- Li2Ag4PtNi (R-3m, no. 166): r2SCAN+rVV10 D(E) averaged from about 0.2 eV below to about 0.2 eV above E_F 0.339 states/eV per atom
- Tl2SbCl (P-6m2, no. 187): PET-OMAD-S (machine-learned potential) (remark: doubtful: it includes the strain energy of another functional's geometry) heat of formation -0.2 eV atom⁻¹
- Mg4SnN4 (P-43m): HSEsol theoretical bandgap 1.6 eV
- lithium metaniobate (C2/m, no. 12): r²SCAN (remark: doubtful: it includes the strain energy of another functional's geometry) energy relative to the R3c phase 67.73 meV per atom